With r2SCAN, we obtain for monoclinic Cu3VO6 (space group P2_1/c, No. 14) a formation energy of -1.33 eV/atom. Calculations on BeCdSn2As2 (space group P63mc) with r2SCAN+rVV10 yield a formation energy of 0.11 eV/atom. With r2SCAN, we obtain for CaRu2O4 (space group Pnma) a formation energy of -1.64 eV/atom. Calculations on trigonal YIn4N5 (space group P3m1, No. 156) with r2SCAN yield a formation energy of -0.45 eV/atom. Calculations on monoclinic CoFeSe3 (space group C2/c, No. 15) with r2SCAN+rVV10 yield a formation energy of -0.27 eV/atom. With r2SCAN+rVV10, we obtain for monoclinic NbPdS3 (space group C2/c, No. 15) a formation energy of -0.92 eV/atom. Calculations on monoclinic LaAuRuO4 (space group P2_1/m, No. 11) with r2SCAN yield a formation energy of -1.69 eV/atom. Calculations on monoclinic AgCuRhTiO4 (space group P2/m, No. 10) with r2SCAN+U yield a formation energy of -1.51 eV/atom. Calculations on orthorhombic Si3PCl (space group Pca2_1, No. 29) with r2SCAN+rVV10 yield a formation energy of -0.40 eV/atom. Calculations on tetragonal CrTiN (space group P4/nmm, No. 129) with r2SCAN yield a formation energy of -1.24 eV/atom. With r2SCAN+rVV10, we obtain for triclinic TmWO3(PO4) (space group P-1, No. 2) a formation energy of -2.90 eV/atom. With r2SCAN, we obtain for KBaFe3CoAs4 (space group Ccc2) a formation energy of -0.53 eV/atom. Calculations on monoclinic ZrNbMoS5 (space group C2/c, No. 15) with r2SCAN+rVV10 yield a formation energy of -1.35 eV/atom. Calculations on cubic silver astatide (space group F-43m, No. 216) with r2SCAN+rVV10 yield a formation energy of -0.09 eV/atom. Calculations on orthorhombic Lu2MnO4 (space group Pbca, No. 61) with r2SCAN+U yield a formation energy of -3.32 eV/atom. Calculations on tetragonal Ba2CrMn2P2O2 (space group I4/mmm, No. 139) with r2SCAN yield a formation energy of -1.70 eV/atom.